HgZn6O7 in C2 was studied in a fit to the RPA's screening (on r²SCAN's bands), where its screening wave vector equals 1.36 Å⁻¹.

V2W8Mo2O35 in P-1 was studied in a fit to the RPA's screening (on r²SCAN's bands), where its screening wave vector equals 1.28 Å⁻¹.

CsRbSn2P2 in P3m1 was studied in a fit to the RPA's screening (on r²SCAN's bands), where its screening wave vector equals 1.13 Å⁻¹.

Rb3NbTeS3 in Pnma was studied in a fit to the RPA's screening (on r²SCAN's bands), where its screening wave vector equals 1.17 Å⁻¹.

Within a fit to the RPA's screening (on r²SCAN's bands), Be3B2N4 in P63mc is found to have a screening wave vector of 1.56 Å⁻¹.

Within a fit to the RPA's screening (on r²SCAN's bands), Sc2IF5 in P4/mbm is found to have a screening wave vector of 1.21 Å⁻¹.

Within a fit to the RPA's screening (on r²SCAN's bands), RbBaZrNbO6 in R-3m is found to have a screening wave vector of 1.40 Å⁻¹.

Na2HfGeO5 in P21/c was studied in a fit to the RPA's screening (on r²SCAN's bands), where its screening wave vector equals 1.32 Å⁻¹.

HgZn2Si3As6 in I212121 was studied in a fit to the RPA's screening (on r²SCAN's bands), where its screening wave vector equals 1.20 Å⁻¹.

Na2PtO2 in Immm was studied in a fit to the RPA's screening (on r²SCAN's bands), where its screening wave vector equals 1.30 Å⁻¹.

Within a fit to the RPA's screening (on r²SCAN's bands), LiTlZn2O4 in Pmn21 is found to have a screening wave vector of 1.30 Å⁻¹.

Li3Al3Sb2Te2Br2 in P-4m2 was studied in a fit to the RPA's screening (on r²SCAN's bands), where its screening wave vector equals 1.11 Å⁻¹.